Compound  Space group  Case  Method  Remark  Result
ScZrPtPd  F-43m  (110) surface, 9.3 Å film  MS1  -  mean density of states in a window of roughly ±0.2 eV centred on EF 0.807 states/eV per atom
hexagonal V₅Cr (101̄0)  P6₃/mmc, No. 194  12.8 Å slab  DFT (r2SCAN)  -  mean density of states in a window of roughly ±0.2 eV centred on EF 0.912 states/eV per atom
tetragonal Sc₄FeAl₃  P4/mmm, No. 123  -  hybrid DFT (HSE06)  -  mean density of states in a window of roughly ±0.2 eV centred on EF 0.241 states/eV per atom
monoclinic Rh₇In₃  C2/m, No. 12  -  rMS-RPBEl  -  mean density of states in a window of roughly ±0.2 eV centred on EF 0.965 states/eV per atom
hexagonal Sc₃RhAl₃Si₂ (101̄0)  P6̄2m, No. 189  11.4 Å slab  DFT (PBEsol)  -  mean density of states in a window of roughly ±0.2 eV centred on EF 0.456 states/eV per atom
tetragonal TaMn₄Al₃ (110)  P4/mmm, No. 123  8.5 Å slab  HISS  -  mean density of states in a window of roughly ±0.2 eV centred on EF 0.333 states/eV per atom; spin polarisation near the Fermi level -23.75 %; highest spin moment of any atom 4.189 μ_B
tetragonal NiAu (100)  P4/nmm, No. 129  11.3 Å slab  hybrid DFT (HSE06)  doubtful: the cells may be in different spin or electronic states, so their differences needn't come from the stated change  mean density of states in a window of roughly ±0.2 eV centred on EF 0.250 states/eV per atom; spin polarisation near the Fermi level -10.79 %; highest spin moment of any atom 1.018 μ_B
YZrGe  I4/mmm  -  vdW-DF3-opt1  -  mean density of states in a window of roughly ±0.2 eV centred on EF 1.150 states/eV per atom
monoclinic WPt₂Ni₂ (110)  C2/m, No. 12  9.5 Å slab  DFT (PBEsol)  -  mean density of states in a window of roughly ±0.2 eV centred on EF 0.875 states/eV per atom
tetragonal ErFe₂B₂  I4/mmm, No. 139  -  TM  -  mean density of states in a window of roughly ±0.2 eV centred on EF 1.583 states/eV per atom; spin polarisation near the Fermi level -78.03 %; highest spin moment of any atom 2.686 μ_B
hexagonal Zr₃PtPd₂Al₃  P6̄2m, No. 189  -  r²SCAN+SOC  -  mean density of states in a window of roughly ±0.2 eV centred on EF 0.658 states/eV per atom
Pt₃Ga  -  slab model of the (101) surface, around 9 Å in thickness  DFT (r2SCAN)  -  mean density of states in a window of roughly ±0.2 eV centred on EF 0.678 states/eV per atom
Ti3Ag  P4/nmm  (100) surface, 4.3 Å film  DFT (r2SCAN)  doubtful: the cell's symmetry or starting geometry may have kept it from a lower structure  mean density of states in a window of roughly ±0.2 eV centred on EF 1.167 states/eV per atom
ScAuZnAl  -  slab model of the (110) surface, around 9 angstroms thick, outermost zinc swapped out for cadmium  DFT (PBEsol)  -  mean density of states in a window of roughly ±0.2 eV centred on EF 0.420 states/eV per atom
Ba4AgIn  P4/mmm  (101) surface, 7.9 Å film  hybrid DFT (HSE06)  -  mean density of states in a window of roughly ±0.2 eV centred on EF 0.757 states/eV per atom
tetragonal HfTiMoPd (110)  P4mm, No. 99  9.1 Å slab  mBEEF  -  mean density of states in a window of roughly ±0.2 eV centred on EF 0.887 states/eV per atom